crystal; symmetry; theory; result
NaMnScF6; P42nm; r2SCAN+U; μ0M 0.48 T
YPaS3; Pnma; r2SCAN meta-GGA; "⟨q_Bader⟩(Y) 1.95 e; ⟨q_Bader⟩(Pa) 2.03 e; ⟨q_Bader⟩(S) -1.33 e"
RaU(PO4)2; C2/c; r2SCAN+U; magnetic moment on the uranium atom 1.73 Bohr magnetons
Cs2EuMgSb2; P-4m2; r2SCAN+rVV10 shifted to the HSE06 gap; "n(0) 2.50; electronic dielectric constant 6.24; index of refraction n for 589 nm light 2.90; double refraction at long wavelengths 0.063; birefringence at 589 nm 0.190; photon energy at which the direct absorption coefficient reaches 1 μm⁻¹ 1.69 eV"